{"formula": "LiVMo3O12", "sg": "Pm", "xc": "hybrid DFT (HSE06)", "calculated energy gap [eV]": 3.83}
{"formula": "orthorhombic BaGeN2", "sg": "Cmce", "xc": "hybrid DFT (HSE06)", "calculated energy gap [eV]": 3.41}
{"formula": "LaAgTi2O6", "sg": "R3", "xc": "DFT (r2SCAN)", "calculated energy gap [eV]": 2.00}
{"formula": "rhombohedral LiN2Re", "sg": "R3m", "xc": "hybrid DFT (HSE06)", "calculated energy gap [eV]": 0.83}
{"formula": "Pb5SiO4(PO4)2", "sg": "P21/m", "xc": "hybrid DFT (HSE06)", "calculated energy gap [eV]": 4.31}
{"formula": "orthorhombic Pt3Rb2Se4", "sg": "Fmmm", "xc": "DD-r²SCANH with spin-orbit coupling", "calculated energy gap [eV]": 2.06}
{"formula": "trigonal Cl6Mg2Sn", "sg": "P-31m", "xc": "hybrid DFT (HSE06)", "calculated energy gap [eV]": 4.12}
{"formula": "monoclinic BrGa3I2", "sg": "Cm", "xc": "G0W0 with spin-orbit coupling", "calculated energy gap [eV]": 1.46}
{"formula": "cubic AuCdSn", "sg": "F-43m", "xc": "DFT (r2SCAN)", "calculated energy gap [eV]": 0.00}
{"formula": "triclinic I2O4RbSb3", "sg": "P1", "xc": "G0W0 with spin-orbit coupling", "calculated energy gap [eV]": 3.98}
{"formula": "orthorhombic BiLiO2", "sg": "Ibam", "xc": "DD-r²SCANH with spin-orbit coupling", "calculated energy gap [eV]": 3.76}
{"formula": "BiBO3", "sg": "R3m", "xc": "hybrid DFT (HSE06)", "calculated energy gap [eV]": 4.44}
{"formula": "Li2IrAl", "sg": "Fm-3m", "xc": "DFT (PBE)", "calculated energy gap [eV]": 0.00}
{"formula": "orthorhombic B2KNbO6", "sg": "Pna2_1", "xc": "r²SCAN+rVV10", "calculated energy gap [eV]": 4.23}
{"formula": "cubic AgO3Ta", "sg": "F-43m", "xc": "DFT (r2SCAN)", "calculated energy gap [eV]": 0.99}
{"formula": "cubic AgAlAu2", "sg": "Fm-3m", "xc": "DFT (r2SCAN)", "calculated energy gap [eV]": 0.00}
{"formula": "cubic CCa3Te", "sg": "Pm-3m", "xc": "hybrid DFT (HSE06)", "calculated energy gap [eV]": 0.07}
{"formula": "RbBrF2", "sg": "R-3m", "xc": "hybrid DFT (HSE06)", "calculated energy gap [eV]": 4.66}
{"formula": "hexagonal Ga3In6KNi2", "sg": "P6/mmm", "xc": "DFT (r2SCAN)", "calculated energy gap [eV]": 0.00}
{"formula": "hexagonal BaHI", "sg": "P-6m2", "xc": "hybrid DFT (HSE06)", "calculated energy gap [eV]": 4.01}
{"formula": "PbBiO2Br", "sg": "I4mm", "xc": "DFT (r2SCAN)", "calculated energy gap [eV]": 2.21, "observed": "PbBiO2Br (I4/mmm): band gap 2.47 eV"}
{"formula": "hexagonal BFO3Pb2", "sg": "P6_3/m", "xc": "hybrid DFT (HSE06)", "calculated energy gap [eV]": 4.44}
{"formula": "triclinic BeGa2I4", "sg": "P1", "xc": "r²SCAN+rVV10", "calculated energy gap [eV]": 2.38}
{"formula": "triclinic I2NaO4Sb3", "sg": "P1", "xc": "hybrid DFT (HSE06)", "calculated energy gap [eV]": 3.16}